Cs2 F6 Na1 Tl1 in Fm-3m by HSEsol -> V/N 17.8 A^3/atom